transition-state theory on optB88-vdW//r2SCAN+rVV10 run on amorphous Si3N4, surface groups: 4.3 NH2/nm² + 4.3 NH/nm², reaction Mo(CO)6 → Mo(CO)5* + CO at a full inhibitor layer of benzenethiol (bound by PhSH + NH2* → C6H5S* + NH3; 3.4 per nm²), less one molecule per cell,, supercell area 1.16 nm², p_gas = 10 Pa (remark: not checked against measurements; an unconfirmed saddle; its edge-sharing tetrahedra may be unusually reactive; one patch of a glass that a learned potential made; the slab has a lower form; with estimated vibrations) finished: Arrhenius activation energy of the reaction from the adsorbed state (250 °C) = 1.34 eV, log10 of the rate constant of the reaction from the adsorbed state in s⁻¹ (250 °C) = -1.1, log10 of the reverse rate constant in s⁻¹ (250 °C) = 4.4, log10 of the reaction probability per collision (250 °C) = -12.2
transition-state theory on optB88-vdW//r2SCAN+rVV10 run on TiN(100) (clean surface), reaction [C4H9O3P]H* + MoCl5 → [C4H9O3P]MoCl4* + HCl at a full inhibitor layer of butylphosphonic acid (bound by BuPO3H2 → PC4H10O3* + ½ H2; 5.6 per nm²), less one molecule per cell,, supercell area 1.78 nm², p_gas = 10 Pa (remark: not checked against measurements; an unconfirmed saddle; each molecule is taken to wait as the bound ion; the adsorbed precursor is ionized, so this holds only at about one per cell; with estimated vibrations) finished: Arrhenius activation energy of the reaction from the adsorbed state (400 °C) = 1.19 eV, log10 of the rate constant of the reaction from the adsorbed state in s⁻¹ (400 °C) = 1.9
transition-state theory on HSE06-D3(BJ)//r2SCAN+rVV10 run on amorphous HfO2 film surface with an areal OH density of 6.7/nm², reaction O-H* + Hf(MeCp)2Me2 → O-Hf(MeCp)2Me* + CH4 (Hf(MeCp)2Me2 = dimethylbis(methylcyclopentadienyl)hafnium) at a full inhibitor layer of acetic acid (bound by AcOH + OH* → C2H3O2* + H2O; 6.7 per nm²), less one molecule per cell,, supercell area 1.19 nm², p_gas = 10 Pa (remark: not checked against measurements; a surface atom is drawn up, over an unknown barrier; an unconfirmed saddle; one patch of a glass that a learned potential made; with estimated vibrations) finished: Arrhenius activation energy of the reaction from the adsorbed state (250 °C) = 1.52 eV, log10 of the rate constant of the reaction from the adsorbed state in s⁻¹ (250 °C) = -2.3, log10 of the reverse rate constant in s⁻¹ (250 °C) = -11.9, log10 of the reaction probability per collision (250 °C) = -13.7
transition-state theory on optB88-vdW//r2SCAN+rVV10 run on bare W(110) surface, reaction Hf(NMe2)4 → C8H23HfN4* + H* (by C-H scission; Hf(NMe2)4 = tetrakis(dimethylamido)hafnium) at a full inhibitor layer of methanesulfonic acid (bound by MeSO3H → CH3SO3* + ½ H2; 6.1 per nm²), less one molecule per cell,, supercell area 1.48 nm², p_gas = 10 Pa (remark: not checked against measurements; a lower path may exist; an unconfirmed saddle; its electronic state is in doubt; the inhibitors move aside, over an unknown barrier; with estimated vibrations) finished: Arrhenius activation energy of the reaction from the adsorbed state (250 °C) = 1.50 eV, log10 of the rate constant of the reaction from the adsorbed state in s⁻¹ (250 °C) = -6.0
transition-state theory on optB88-vdW//r2SCAN+rVV10 run on SiOCH model surface of methylated a-SiO2 (2.8 Si-CH3/nm², 1.4 OH/nm²), reaction [C8H17O3P]H* + RuO4 → [C8H17O3P]ORuO2(OH)* at a full inhibitor layer of octylphosphonic acid (bound by OctPO3H2 + OH* → PC8H18O3* + H2O; 0.7 per nm²), supercell area 1.45 nm², p_gas = 10 Pa (remark: not checked against measurements; one patch of a glass that a learned potential made; the slab may have a lower form; with estimated vibrations) finished: Arrhenius activation energy of the reaction from the adsorbed state (250 °C) = 0.87 eV, log10 of the rate constant of the reaction from the adsorbed state in s⁻¹ (250 °C) = 3.8, log10 of the reverse rate constant in s⁻¹ (250 °C) = -2.5, log10 of the reaction probability per collision (250 °C) = -8.0
transition-state theory on optB88-vdW//r2SCAN+rVV10 run on bare Mo(110) surface, reaction Ru(EtCp)2 → C14H17Ru* + H* (by C-H scission; Ru(EtCp)2 = bis(ethylcyclopentadienyl)ruthenium) at a full inhibitor layer of acetic acid (bound by AcOH → C2H3O* + O* + ½ H2; 3.9 per nm²), less one molecule per cell,, supercell area 1.54 nm², p_gas = 10 Pa (remark: not checked against measurements; with estimated vibrations) finished: Arrhenius activation energy of the reaction from the adsorbed state (250 °C) = 0.84 eV, log10 of the rate constant of the reaction from the adsorbed state in s⁻¹ (250 °C) = 4.8, log10 of the reverse rate constant in s⁻¹ (250 °C) = 10.9, log10 of the reaction probability per collision (250 °C) = -1.4
transition-state theory on r2SCAN+rVV10 run on bare Cu(111) surface, reaction [C6H5S]* + Hf(NMe2)4 → NMe2* + [C6H5S]Hf(NMe2)3 (Hf(NMe2)4 = tetrakis(dimethylamido)hafnium) at a full inhibitor layer of benzenethiol (bound by PhSH → C6H5S* + ½ H2; 5.4 per nm²), supercell area 1.48 nm², p_gas = 10 Pa (remark: not checked against measurements; a lower path may exist; an inhibitor lifts off the surface, over an unknown barrier; from a constrained structure, not a true saddle; with estimated vibrations) finished: Arrhenius activation energy of the reaction from the adsorbed state (250 °C) = 10.52 eV, log10 of the prefactor of the reaction from the adsorbed state in s⁻¹ (250 °C) = 9.9, log10 of the rate constant of the reaction from the adsorbed state in s⁻¹ (250 °C) = -91.5, log10 of the reaction probability per collision (250 °C) = -105.4
transition-state theory on rev-vdW-DF2//r2SCAN+rVV10 run on hydroxylated m-ZrO2(-111) with 4.5 bridging OH/nm², reaction C5H7O2* + H2 → Hacac + H* at a full inhibitor layer of acetylacetone (enol) (bound by Hacac + OH* → C5H7O2* + H2O; 3.0 per nm²), supercell area 1.33 nm², p_gas = 10 Pa (remark: r2SCAN+rVV10 missed its lab check on layers' densities and losses) finished: Arrhenius activation energy of the reaction from the adsorbed state (250 °C) = 2.23 eV, log10 of the rate constant of the reaction from the adsorbed state in s⁻¹ (250 °C) = -9.7, log10 of the reverse rate constant in s⁻¹ (250 °C) = 11.3, log10 of the reaction probability per collision (250 °C) = -23.8